[HSE06 (relaxed in HSE06)] O-site F dopant in a-InGaZnO4 (3 K/ps quench), where the host O had bonds of 1.82 Å to Ga, 1.91 Å to Zn and 2.07 Å to In (remark: a learned potential made the glass; not checked against measurements; one site in one model): reaction energy of filling the O vacancy (negative if favourable) (from ½F2, charge 0 when empty and +1 when filled, Fermi level at the conduction band minimum) = -3.86 eV, reaction energy of filling the O vacancy (negative if favourable) (from ½F2, charge +2 when empty and +1 when filled, Fermi level at the conduction band minimum) = -5.56 eV